a shorted capacitor of polar (Pca21) Hf0.5Zr0.5O2 (111) between Ru(0001) electrodes, 6 cation planes thick, ordered alloy, hcp Ru strained to fit the film, abrupt single-domain model, polarization counted from cubic fluorite, with Zr in place of all the outermost cations at its top interface, polarized toward the top interface, planes counted from the interface that the polarization points away from by r2SCAN+rVV10 (remark: not checked against measurements) → out-of-plane polar cation-anion offset in cation plane 1 0.16 Å, out-of-plane polar cation-anion offset in cation plane 2 0.19 Å, out-of-plane polar cation-anion offset in cation plane 3 0.18 Å, out-of-plane polar cation-anion offset in cation plane 4 0.18 Å, out-of-plane polar cation-anion offset in cation plane 5 0.18 Å, out-of-plane polar cation-anion offset in cation plane 6 0.23 Å
parallel-plate capacitor of wurtzite-type Al₀.₆₇Sc₀.₃₃N(0001) with both Mo(110) plates grounded, 8 cation planes thick, ordered alloy with zigzag chains of the rarer cation, bcc Mo strained to fit the film, abrupt single-domain model, with Al in place of all the outermost cations at its top interface, polarized toward the top interface, planes counted from the interface that the polarization points away from by r2SCAN+rVV10 (remark: not checked against measurements) → out-of-plane polar cation-anion offset in cation plane 1 0.54 Å, out-of-plane polar cation-anion offset in cation plane 2 0.51 Å, out-of-plane polar cation-anion offset in cation plane 3 0.51 Å, out-of-plane polar cation-anion offset in cation plane 4 0.52 Å, out-of-plane polar cation-anion offset in cation plane 5 0.52 Å, out-of-plane polar cation-anion offset in cation plane 6 0.50 Å
a shorted capacitor of wurtzite Al0.67Sc0.33N (0001) between Ti-ended TiN(111) electrodes, 8 cation planes thick, ordered alloy with zigzag chains of the rarer cation, rock-salt TiN strained to fit the film, single domain, with 1/3 F added for each outermost cation at its top interface, polarized toward the top interface, planes counted from the interface that the polarization points away from by r2SCAN+rVV10 (remark: not checked against measurements; the electrode is strained by up to 5.6%) → out-of-plane polar cation-anion offset in cation plane 1 0.62 Å, out-of-plane polar cation-anion offset in cation plane 2 0.51 Å, out-of-plane polar cation-anion offset in cation plane 3 0.52 Å, out-of-plane polar cation-anion offset in cation plane 4 0.53 Å, out-of-plane polar cation-anion offset in cation plane 5 0.53 Å, out-of-plane polar cation-anion offset in cation plane 6 0.51 Å
shorted thin-film capacitor of wurtzite-structured ZnO(0001) with N-terminated ZrN(111) as top and bottom electrodes, 8 cation planes thick, rock-salt ZrN strained to fit the film, abrupt single-domain model, planes counted from the interface that the polarization points away from by r2SCAN+rVV10 (remark: not checked against measurements) → out-of-plane polar cation-anion offset in cation plane 1 0.55 Å, out-of-plane polar cation-anion offset in cation plane 2 0.58 Å, out-of-plane polar cation-anion offset in cation plane 3 0.59 Å, out-of-plane polar cation-anion offset in cation plane 4 0.59 Å, out-of-plane polar cation-anion offset in cation plane 5 0.59 Å, out-of-plane polar cation-anion offset in cation plane 6 0.59 Å
a shorted capacitor of wurtzite AlN (0001) between Ru(0001) electrodes, 8 cation planes thick, hcp Ru strained to fit the film, abrupt single-domain model, with 1/3 N removed for each outermost cation at its top interface, polarized toward the top interface, planes counted from the interface that the polarization points away from by r2SCAN+rVV10 (remark: not checked against measurements) → out-of-plane polar cation-anion offset in cation plane 1 0.52 Å, out-of-plane polar cation-anion offset in cation plane 2 0.54 Å, out-of-plane polar cation-anion offset in cation plane 3 0.55 Å, out-of-plane polar cation-anion offset in cation plane 4 0.55 Å, out-of-plane polar cation-anion offset in cation plane 5 0.55 Å, out-of-plane polar cation-anion offset in cation plane 6 0.55 Å
W(110)/Al₀.₆₇Sc₀.₃₃N(0001)/Mo(110) capacitor, listed top to bottom, with wurtzite Al₀.₆₇Sc₀.₃₃N, short-circuited, 8 cation planes thick, ordered alloy with zigzag chains of the rarer cation, bcc Mo and bcc W strained to fit the film, abrupt single-domain model, polarized toward the top interface, planes counted from the interface that the polarization points away from by r2SCAN+rVV10 (remark: not checked against measurements) → out-of-plane polar cation-anion offset in cation plane 1 0.54 Å, out-of-plane polar cation-anion offset in cation plane 2 0.51 Å, out-of-plane polar cation-anion offset in cation plane 3 0.52 Å, out-of-plane polar cation-anion offset in cation plane 4 0.52 Å, out-of-plane polar cation-anion offset in cation plane 5 0.52 Å, out-of-plane polar cation-anion offset in cation plane 6 0.52 Å
shorted FeCAP made of (001)-oriented Pca21 ZrO₂ and (111)-oriented, titanium-terminated TiN electrodes, 8 cation planes thick, rock-salt TiN strained to fit the film, abrupt single-domain model, polarization counted from cubic fluorite, with 1 O added for each outermost cation at its top interface, polarized away from the top interface, planes counted from the interface that the polarization points away from by r2SCAN+rVV10 (remark: not checked against measurements) → out-of-plane polar cation-anion offset in cation plane 1 0.27 Å, out-of-plane polar cation-anion offset in cation plane 2 0.23 Å, out-of-plane polar cation-anion offset in cation plane 3 0.24 Å, out-of-plane polar cation-anion offset in cation plane 4 0.24 Å, out-of-plane polar cation-anion offset in cation plane 5 0.25 Å, out-of-plane polar cation-anion offset in cation plane 6 0.24 Å